Relaxed structures from a DFT study of interstitial Be at the threading screw (c-type) dislocation in AlN (P63mc)

They can include metastable forms and reference structures, such as a clean host or a free molecule. Learned potentials proposed many of the starting structures, and made any amorphous part.

The defect in the dipole's cell (Al336BeN336, charge +2), relaxed in r2SCAN:
673
Lattice="17.0646 -18.8737 2.4891 20.2065 18.8737 -2.4891 0 0 9.9566" pbc="T T T"
N 26.65 11.68 -1.415
N 17.383 11.673 -1.319
N 15.848 14.332 -1.272
N 20.468 11.688 -1.196
N 23.56 11.69 -1.231
N 18.921 14.398 -1.067
Al 14.234 9.881 -1.027
N 22.017 14.399 -1.031
Al 26.674 9.881 -0.873
Al 15.804 7.218 -0.834
Al 25.114 7.191 -0.756
Al 17.359 9.874 -0.765
Al 15.805 12.526 -0.809
N 20.46 17.101 -0.76
Al 18.904 7.184 -0.658
Al 20.462 9.879 -0.653
Al 23.566 9.885 -0.691
Al 25.127 12.577 -0.67
Al 17.347 4.501 -0.574
Al 22.011 7.184 -0.633
Al 18.914 12.57 -0.605
Al 22.02 12.577 -0.563
Al 20.452 4.492 -0.489
Al 23.566 4.488 -0.549
Al 17.363 15.249 -0.464
Al 20.473 15.267 -0.36
N 34.345 1.798 -0.17
N 4.915 4.506 -0.104
Al 1.81 0.882 0.116
Al 4.906 0.883 0.1
N 7.983 4.619 0.091
Al 14.107 -0.923 0.183
Al 26.484 -0.929 0.169
Al 7.948 0.928 0.249
Al 35.968 0.875 0.192
N 9.339 2.079 0.17
N 31.081 1.731 0.288
N 32.829 4.485 0.274
Al 32.81 0.858 0.39
N 9.602 7.215 0.39
Al 15.761 -3.582 0.479
Al 6.461 3.597 0.481
N 11.161 9.907 0.529
N 11.066 -4.505 0.598
N 11.163 4.511 0.577
N 29.794 -4.513 0.674
Al 29.618 -1.552 0.656
Al 11.069 1.503 0.665
N 29.726 4.512 0.707
N 12.713 7.213 0.748
Al 12.662 -3.527 0.817
Al 7.983 6.352 0.799
Al 26.582 -6.373 0.863
Al 28.054 -3.867 0.86
Al 9.453 3.776 0.876
N 28.193 7.192 0.884
N 14.261 9.91 0.876
N 12.877 1.966 1.024
Al 31.313 3.573 0.988
N 26.637 9.876 1.027
N 7.983 -4.487 1.058
N 26.613 4.509 1.11
N 14.284 4.558 1.082
N 15.82 7.215 1.067
N 25.083 7.192 1.141
N 17.368 9.896 1.135
N 15.82 12.587 1.087
Al 11.134 -6.285 1.18
N 31.402 -1.924 1.211
N 9.568 -1.733 1.225
N 28.175 1.827 1.166
Al 11.121 6.308 1.155
N 18.906 7.18 1.242
N 20.457 9.891 1.248
N 23.545 9.894 1.209
N 25.097 12.594 1.233
Al 9.577 -8.989 1.326
Al 29.744 -6.313 1.273
N 17.348 4.474 1.326
Al 29.785 6.304 1.3
N 21.998 7.181 1.268
Al 12.674 9 1.309
N 18.915 12.6 1.294
N 22.005 12.599 1.337
N 4.909 -4.478 1.355
N 20.445 4.47 1.412
N 23.542 4.475 1.354
N 17.373 15.3 1.434
Al 9.57 -3.614 1.511
N 6.436 -1.775 1.534
N 25.084 1.784 1.525
Al 12.706 3.685 1.546
Al 28.2 3.667 1.548
Al 28.226 8.988 1.471
Al 14.223 11.687 1.479
N 20.463 15.299 1.54
Al 8.022 -6.299 1.554
Al 29.714 1.023 1.648
N 15.769 1.749 1.56
N 18.878 1.767 1.643
N 21.986 1.77 1.641
Al 14.238 6.345 1.563
Al 26.658 6.317 1.632
Al 15.79 9.004 1.617
Al 31.339 -3.674 1.663
N 3.358 -1.772 1.686
N 34.403 -1.765 1.701
Al 25.108 8.987 1.716
Al 26.659 11.652 1.669
Al 17.336 6.294 1.8
Al 23.554 6.292 1.844
Al 18.901 8.98 1.797
Al 22.007 8.983 1.83
Al 17.358 11.67 1.762
Al 23.564 11.68 1.848
Al 15.814 14.33 1.78
Al 6.478 -3.609 1.922
N 20.395 -0.926 1.943
N 23.456 -0.93 1.947
Al 15.772 3.605 1.897
Al 25.102 3.614 1.927
Al 20.447 6.287 1.897
Al 20.461 11.676 1.881
N 17.288 -0.932 1.967
N 26.377 -0.887 2.014
N 1.799 0.921 2.017
N 4.905 0.93 2.006
Al 18.917 14.363 2.012
Al 22.021 14.371 2.047
Al 3.372 -3.603 2.091
N 14.085 -0.978 2.102
N 7.953 0.944 2.115
N 35.948 0.921 2.086
Al 18.882 3.598 2.052
Al 21.993 3.598 2.06
N 18.861 -3.616 2.234
N 21.972 -3.618 2.24
Al 7.89 -0.883 2.225
Al 10.672 -0.705 2.204
N 29.239 -0.712 2.177
Al 14.135 0.946 2.171
Al 26.605 0.929 2.154
N 18.866 -14.382 2.35
Al 32.787 -0.997 2.346
Al 4.906 -0.911 2.348
Al 17.311 0.908 2.313
Al 20.423 0.907 2.333
Al 23.528 0.909 2.298
N 32.757 0.923 2.301
Al 20.484 17.061 2.315
N 20.423 -6.302 2.417
N 15.746 -3.621 2.374
N 25.086 -3.617 2.372
Al 1.818 -0.912 2.402
Al 35.98 -0.919 2.422
N 10.985 1.011 2.435
N 6.477 3.624 2.387
N 15.739 -14.387 2.465
N 17.312 -11.697 2.527
N 20.425 -11.684 2.485
N 18.87 -8.997 2.514
N 21.978 -8.983 2.539
N 17.313 -6.306 2.48
N 23.54 -6.308 2.504
N 23.524 -11.646 2.597
N 15.763 -9.01 2.635
Al 27.821 -1.894 2.603
Al 18.846 -1.786 2.637
Al 21.926 -1.788 2.638
N 14.198 -11.691 2.715
N 25.1 -8.994 2.717
N 14.206 -6.343 2.686
N 12.634 -3.683 2.722
N 28.159 -3.7 2.717
Al 15.729 -1.77 2.709
Al 24.937 -1.782 2.728
Al 3.362 1.781 2.691
N 9.557 3.705 2.735
N 8.029 6.334 2.699
N 26.641 -6.322 2.765
Al 6.443 1.788 2.778
Al 17.325 -15.297 2.908
Al 20.428 -15.296 2.868
N 12.645 -8.997 2.894
Al 17.317 -4.484 2.949
Al 20.411 -4.486 2.885
Al 34.415 1.753 2.865
N 31.295 3.649 2.882
Al 18.879 -12.6 3.044
N 11.086 -11.683 3.019
Al 23.508 -4.494 2.954
Al 9.497 1.859 3.042
Al 4.914 4.486 2.971
Al 14.222 -15.3 3.11
Al 21.973 -12.588 3.079
Al 17.332 -9.903 3.148
Al 20.425 -9.891 3.101
Al 18.874 -7.19 3.058
Al 21.966 -7.183 3.076
N 11.086 -6.306 3.08
N 11.163 6.289 3.056
Al 15.778 -12.599 3.16
Al 23.512 -9.872 3.211
N 9.539 -8.993 3.224
Al 15.786 -7.209 3.189
N 29.786 -6.243 3.173
Al 14.238 -4.54 3.167
Al 26.58 -4.525 3.238
Al 7.981 4.529 3.222
N 29.748 6.299 3.202
N 12.713 8.989 3.208
Al 14.231 -9.894 3.336
Al 25.059 -7.202 3.255
Al 12.721 -1.96 3.308
Al 32.91 4.53 3.316
Al 12.676 -12.584 3.416
N 9.426 -3.723 3.38
N 12.673 3.531 3.442
N 28.125 3.71 3.44
N 28.197 8.986 3.371
N 14.261 11.703 3.374
Al 26.635 -9.872 3.459
Al 12.681 -7.202 3.479
N 7.961 -6.331 3.455
Al 31.452 1.939 3.481
N 14.253 6.281 3.457
N 26.623 6.323 3.532
Al 9.569 7.2 3.46
N 15.809 8.99 3.515
Al 11.129 -9.89 3.635
Al 28.185 -7.179 3.567
N 31.361 -3.519 3.583
N 25.088 8.99 3.616
Al 11.125 9.899 3.609
N 26.64 11.668 3.57
Al 11.102 -4.515 3.664
Al 11.079 4.504 3.675
N 17.351 6.272 3.699
N 23.545 6.27 3.747
N 18.909 8.978 3.696
N 22.003 8.98 3.732
N 17.366 11.693 3.656
N 23.555 11.696 3.749
N 15.807 14.423 3.665
Al 9.571 -7.207 3.841
Al 29.703 -4.462 3.76
N 6.434 -3.576 3.832
N 10.963 -1.366 3.797
N 29.682 1.275 3.753
N 15.789 3.565 3.788
N 25.094 3.568 3.837
Al 29.775 4.529 3.784
N 20.451 6.27 3.797
Al 12.666 7.197 3.837
N 20.461 11.69 3.783
Al 29.295 -0.469 3.924
N 18.912 14.4 3.913
N 22.016 14.402 3.948
N 3.347 -3.574 3.99
N 26.633 0.871 4.037
N 18.891 3.572 3.95
N 21.993 3.568 3.96
Al 28.222 7.208 3.956
Al 14.226 9.892 3.953
N 7.907 -0.864 4.072
N 14.127 0.867 4.085
Al 14.201 4.489 4.135
Al 15.779 7.193 4.143
Al 26.666 9.877 4.11
Al 7.974 -4.594 4.176
Al 9.29 -2.054 4.203
N 4.888 -0.876 4.247
N 17.311 0.876 4.206
N 20.433 0.877 4.233
N 23.542 0.871 4.202
Al 12.457 1.765 4.238
Al 28.013 2.058 4.231
Al 26.623 4.584 4.211
Al 25.095 7.214 4.225
Al 17.344 9.879 4.21
Al 15.791 12.573 4.153
N 20.476 17.103 4.216
N 1.81 -0.879 4.301
N 32.892 -0.872 4.275
N 35.997 -0.871 4.318
Al 18.89 7.183 4.318
Al 22 7.187 4.346
Al 20.454 9.881 4.325
Al 23.558 9.892 4.288
Al 25.125 12.581 4.31
Al 4.912 -4.505 4.434
Al 17.317 4.492 4.401
Al 23.547 4.495 4.434
Al 18.908 12.573 4.376
Al 22.016 12.58 4.417
N 18.885 -1.815 4.535
N 21.992 -1.814 4.539
Al 20.438 4.492 4.489
Al 17.36 15.263 4.519
N 15.8 -1.827 4.604
N 25.108 -1.811 4.627
N 28.257 -1.752 4.635
N 3.383 1.808 4.591
Al 15.708 1.802 4.58
Al 25.096 1.801 4.625
Al 20.474 15.269 4.618
Al 31.597 -2.022 4.706
Al 6.443 -1.808 4.673
Al 34.476 -1.822 4.74
N 6.521 1.811 4.679
Al 18.864 1.804 4.712
Al 21.987 1.803 4.718
N 17.313 -15.27 4.807
N 20.428 -15.264 4.768
N 17.326 -4.513 4.848
N 20.436 -4.504 4.785
Al 3.366 -1.811 4.771
N 34.442 1.815 4.762
N 18.877 -12.584 4.943
N 23.561 -4.504 4.856
N 9.702 1.861 4.9
N 4.941 4.498 4.874
N 14.194 -15.279 5.002
N 21.989 -12.57 4.98
N 17.327 -9.905 5.047
N 20.435 -9.887 5.002
N 18.88 -7.201 4.958
N 21.994 -7.189 4.977
Al 17.34 -0.884 5.04
Al 20.429 -0.886 5.025
N 15.76 -12.588 5.059
N 23.547 -9.869 5.109
N 15.785 -7.236 5.088
N 14.264 -4.62 5.062
N 26.706 -4.471 5.13
N 12.912 -2.079 5.141
Al 23.526 -0.878 5.051
Al 26.66 -0.893 5.091
Al 1.835 0.883 5.095
Al 4.945 0.881 5.089
N 8.06 4.519 5.112
Al 17.325 -17.095 5.217
N 14.209 -9.89 5.235
N 25.116 -7.187 5.151
Al 14.303 -0.927 5.21
Al 8.135 0.924 5.179
Al 36.017 0.884 5.166
N 32.903 4.58 5.215
N 12.654 -12.559 5.308
Al 18.881 -3.583 5.313
Al 21.981 -3.586 5.315
N 31.523 2.018 5.317
Al 18.882 -14.397 5.427
N 26.675 -9.874 5.358
N 12.65 -7.212 5.381
Al 15.787 -3.597 5.44
Al 32.978 0.931 5.433
N 9.614 7.201 5.358
Al 15.783 -14.4 5.542
N 11.096 -9.893 5.536
N 28.243 -7.177 5.462
Al 20.429 -6.282 5.497
Al 25.079 -3.585 5.463
Al 6.485 3.581 5.475
N 11.16 9.893 5.508
Al 17.337 -11.7 5.605
Al 20.429 -11.69 5.563
Al 18.882 -8.99 5.591
Al 21.975 -8.979 5.62
Al 17.336 -6.29 5.554
Al 23.53 -6.284 5.59
N 11.088 -4.508 5.563
Al 11.186 -1.496 5.645
N 11.182 4.507 5.568
Al 23.517 -11.668 5.684
Al 15.797 -9.007 5.715
N 9.54 -7.204 5.741
N 29.802 -4.438 5.655
N 29.761 4.487 5.693
N 12.709 7.198 5.734
Al 14.242 -11.679 5.79
Al 25.083 -8.983 5.795
Al 14.268 -6.35 5.78
Al 26.64 -6.282 5.831
Al 28.189 -3.495 5.838
Al 9.585 3.532 5.796
Al 8.022 6.296 5.769
Al 12.799 -3.773 5.851
N 28.196 7.197 5.857
N 14.264 9.891 5.851
Al 12.684 -8.995 5.973
N 9.377 -1.961 6.014
Al 29.86 1.479 5.953
Al 31.454 3.739 6.03
N 14.272 4.489 6.018
N 15.814 7.192 6.039
N 26.65 9.895 6.01
N 15.852 12.547 6.049
Al 11.135 -11.674 6.105
Al 11.132 -6.302 6.146
N 7.97 -4.553 6.08
N 28.077 1.933 6.06
N 26.621 4.535 6.114
Al 11.118 6.287 6.145
N 25.087 7.202 6.125
N 17.374 9.875 6.108
Al 29.731 -6.261 6.244
N 12.685 1.739 6.182
N 18.909 7.174 6.219
N 22.004 7.177 6.247
N 20.461 9.887 6.226
N 23.55 9.9 6.188
N 25.11 12.605 6.209
Al 9.579 -8.99 6.302
N 4.907 -4.471 6.334
N 17.35 4.476 6.304
N 23.556 4.461 6.334
Al 29.788 6.309 6.271
Al 12.677 8.987 6.285
N 18.924 12.593 6.275
N 22.013 12.6 6.316
N 20.454 4.466 6.39
Al 28.233 8.996 6.449
Al 14.241 11.666 6.444
N 17.388 15.292 6.421
Al 9.549 -3.678 6.537
N 31.297 -1.678 6.49
N 25.139 1.725 6.53
N 15.818 1.775 6.484
Al 12.684 3.619 6.473
Al 14.233 6.299 6.516
N 20.477 15.299 6.515
Al 8.016 -6.34 6.557
N 34.456 -1.765 6.639
N 6.485 -1.746 6.568
N 18.9 1.767 6.614
N 22.013 1.758 6.621
Al 28.193 3.69 6.591
Al 26.661 6.334 6.627
Al 15.791 8.984 6.589
Al 26.684 11.685 6.647
Al 31.282 -3.63 6.707
N 3.375 -1.768 6.672
Al 25.115 8.999 6.697
Al 17.373 11.644 6.737
Al 17.339 6.291 6.777
Al 23.562 6.286 6.823
Al 18.908 8.972 6.774
Al 22.014 8.982 6.808
Al 23.576 11.686 6.826
Al 15.866 14.265 6.785
Al 6.484 -3.604 6.902
N 17.342 -0.931 6.945
N 20.445 -0.928 6.924
N 23.57 -0.941 6.941
Al 15.779 3.609 6.874
Al 25.119 3.589 6.904
Al 20.453 6.284 6.875
Al 20.471 11.673 6.86
N 26.803 -1.029 7.016
N 1.823 0.922 6.996
N 4.948 0.931 6.984
Al 18.89 3.597 7.026
Al 22.003 3.591 7.039
Al 18.933 14.36 6.989
Al 22.034 14.373 7.025
N 17.332 -17.064 7.117
Al 3.376 -3.6 7.074
N 14.3 -0.939 7.074
Al 26.727 0.888 7.146
N 35.984 0.927 7.07
N 8.157 0.979 7.1
N 18.882 -3.617 7.213
N 21.996 -3.623 7.213
Al 8.122 -0.944 7.172
Al 11.572 0.726 7.166
Al 14.36 0.888 7.181
N 18.884 -14.38 7.328
N 15.772 -3.623 7.345
Al 4.944 -0.908 7.33
Al 17.351 0.909 7.286
Al 20.446 0.905 7.312
Al 23.562 0.899 7.293
N 32.926 0.941 7.291
Al 20.496 17.059 7.297
N 15.771 -14.373 7.441
N 20.433 -6.304 7.396
N 25.113 -3.641 7.35
N 11.274 -0.991 7.403
Al 1.835 -0.911 7.384
Al 32.994 -0.888 7.381
Al 36.015 -0.912 7.412
N 6.498 3.619 7.371
N 17.325 -11.691 7.505
N 20.437 -11.687 7.464
N 18.878 -8.997 7.492
N 21.989 -8.992 7.518
N 17.324 -6.308 7.455
N 23.548 -6.309 7.487
Be 30.34 -0.651 7.533
N 23.549 -11.677 7.58
N 15.773 -9 7.615
Al 18.884 -1.787 7.618
Al 21.985 -1.794 7.612
N 14.222 -11.66 7.69
N 25.106 -9.001 7.69
N 14.223 -6.329 7.68
N 26.664 -6.333 7.716
N 12.694 -3.697 7.709
N 28.239 -3.655 7.743
Al 15.807 -1.787 7.73
Al 25.115 -1.797 7.667
N 29.889 0.907 7.674
Al 3.387 1.781 7.666
Al 6.513 1.769 7.713
N 9.613 3.685 7.702
N 8.04 6.34 7.661
Al 20.445 -15.296 7.846
Al 17.345 -15.294 7.887
N 12.65 -8.988 7.872
Al 17.334 -4.489 7.924
Al 20.428 -4.487 7.863
Al 23.526 -4.491 7.942
Al 34.465 1.787 7.883
N 31.335 3.614 7.918
Al 18.889 -12.598 8.022
N 11.098 -11.673 8.006
Al 18.882 -7.191 8.036
N 11.091 -6.28 8.046
Al 12.753 -1.85 8.007
Al 4.924 4.477 7.953
N 11.166 6.306 8.047
Al 14.254 -15.277 8.068
Al 15.791 -12.588 8.136
Al 21.986 -12.597 8.06
Al 17.339 -9.898 8.128
Al 20.431 -9.894 8.08
Al 21.975 -7.189 8.055
N 29.786 -6.287 8.147
Al 23.525 -9.89 8.185
N 9.544 -8.976 8.203
Al 15.798 -7.203 8.176
Al 25.074 -7.206 8.219
Al 14.268 -4.523 8.194
Al 26.619 -4.535 8.169
Al 8.009 4.539 8.151
N 29.747 6.273 8.168
N 12.717 8.992 8.185
Al 14.241 -9.876 8.317
Al 28.209 -1.922 8.301
Al 31.356 1.783 8.27
Al 9.523 1.962 8.292
N 12.826 3.728 8.343
Al 32.924 4.502 8.34
N 28.2 8.975 8.348
N 14.273 11.678 8.347
Al 12.713 -12.538 8.4
Al 26.636 -9.888 8.435
N 9.581 -3.52 8.434
N 14.294 6.333 8.418
Al 9.569 7.198 8.444
Al 12.684 -7.191 8.452
Al 28.185 -7.195 8.547
N 8.002 -6.273 8.452
N 31.458 -3.732 8.533
N 28.211 3.54 8.477
N 26.651 6.273 8.521
N 15.825 8.998 8.491
Al 11.131 -9.878 8.617
Al 11.149 4.514 8.633
N 25.101 8.979 8.594
Al 11.123 9.882 8.587
Al 11.175 -4.496 8.661
Al 29.772 -4.527 8.747
N 17.366 6.279 8.68
N 23.555 6.263 8.722
N 18.92 8.974 8.675
N 22.011 8.976 8.709
Al 9.589 -7.188 8.832
N 6.465 -3.561 8.792
N 29.924 -1.376 8.848
N 11.284 1.378 8.767
N 25.107 3.548 8.798
N 15.821 3.578 8.784
Al 29.802 4.503 8.774
N 20.461 6.268 8.775
Al 12.682 7.206 8.804
N 18.91 3.571 8.926
N 22.006 3.565 8.937
Al 28.231 7.192 8.941
N 3.366 -3.573 8.971
N 14.341 0.869 9.029
Al 8.057 -4.484 9.132
N 8.13 -0.863 9.086
N 26.714 0.809 9.055
Al 14.282 4.594 9.134
Al 9.804 -1.76 9.242
N 4.944 -0.875 9.223
N 32.976 -0.882 9.235
N 17.364 0.875 9.186
N 20.452 0.875 9.211
N 23.564 0.867 9.188
Al 28.343 1.766 9.173
Al 12.96 2.058 9.167
Al 26.671 4.497 9.18
Al 31.58 -2.05 9.325
N 1.826 -0.881 9.281
N 36.004 -0.882 9.309
Al 4.943 -4.493 9.409
N 25.021 -1.855 9.549
N 18.851 -1.815 9.517
N 21.952 -1.825 9.506
Al 6.55 -1.8 9.586
N 15.717 -1.812 9.632
N 3.352 1.809 9.565
N 6.444 1.826 9.609
Al 15.813 1.808 9.62
Al 25.144 1.797 9.582
N 20.44 -15.265 9.745
Al 3.399 -1.808 9.741
Al 18.897 1.806 9.698
Al 22.004 1.802 9.697
N 17.324 -15.266 9.787
N 17.298 -4.506 9.827
N 20.416 -4.506 9.763
N 23.525 -4.52 9.841
Al 34.477 -1.829 9.76
N 18.877 -12.582 9.922
N 18.866 -7.198 9.937
N 12.533 -1.858 9.866
N 14.214 -15.265 9.972
N 15.763 -12.581 10.037
N 21.99 -12.579 9.959
N 17.318 -9.895 10.027
N 20.428 -9.89 9.98
N 21.977 -7.198 9.954
Al 17.298 -0.882 10.029
Al 20.404 -0.889 10
Al 23.483 -0.897 10.002
N 23.534 -9.886 10.082
N 15.758 -7.207 10.073
N 25.078 -7.241 10.119
N 26.579 -4.653 10.059
N 14.182 -4.52 10.085
Al 17.346 -17.091 10.199
N 14.203 -9.89 10.217
N 27.891 -2.128 10.174
N 12.658 -12.58 10.301
N 26.669 -9.883 10.337
Al 18.861 -3.583 10.291
Al 21.959 -3.589 10.295
Al 18.89 -14.395 10.406
N 12.634 -7.204 10.35
Al 25.053 -3.615 10.42
Al 15.792 -14.39 10.518
Al 20.43 -11.692 10.541
N 11.093 -9.897 10.514
N 28.227 -7.199 10.454
Al 17.323 -6.283 10.537
Al 20.417 -6.284 10.474
Al 17.336 -11.694 10.584
Al 18.877 -8.988 10.57
Al 21.969 -8.985 10.595
Al 23.514 -6.3 10.559
Al 23.518 -11.677 10.654
Al 15.784 -8.992 10.695
N 9.544 -7.198 10.728
Al 14.241 -11.681 10.775
Al 25.065 -9.012 10.772
Al 14.225 -6.296 10.752
Al 12.679 -8.987 10.951
Al 11.131 -11.683 11.078
N 17.295 -17.07 12.1
